Simulation summary

Formula & Space group & Case & Theory & Softest optical mode frequency at q = 0 (negative if unstable) [cm-1] \\
\hline
Cd$_{6}$SeTe$_{5}$ & Cm & - & DFT-PBEsol & 28.07 \\
Hf$_{2}$VCN$_{2}$ & P$\bar{3}$m1 & - & SevenNet-0 (machine-learned potential) & 91.74 \\
WMoS2Te2 & P3m1 & +3% biaxial strain in the (0001) plane & PBE+D3(BJ) & 29.33 \\
WMoSe$_{4}$ & P$\bar{6}$m2 & ε$_{biax}$ = +4.5% in the (0001) plane & PBE+D3(BJ) & 25.63 \\